DFT results

Within HSE06 ΔSCF on r2SCAN+rVV10 geometries, a C atom (bonded to 3 H and C; C-C 1.52 Å) of intact adsorbed Hf(NEtMe)4 on α-cristobalite SiO2(101) with 4.9 F per nm² (coverage 0.61 per nm²) (remark: not checked against measurements) is found to have a carbon 1s core-electron binding energy shift (ΔCEBE) from the C site with 3 H and one C as bonded neighbours in an isolated TEMAH molecule of 0.98 eV.

An ordered monolayer of the thiol C6H5F9S (R-SH → RS* + H*, R = 1H,1H,2H,2H-perfluorohexyl, H* on a surface anion) on pristine (001) facet of monoclinic-phase HfO2 was studied in BEEF-vdW on rev-vdW-DF2 geometries (remark: not checked against measurements; the surface may rebuild to a lower form; a small difference, which magnifies errors), where its ΔE per added molecule (2.53 → 3.79 molecules/nm², ΔE < 0 favorable) equals -1.1 eV.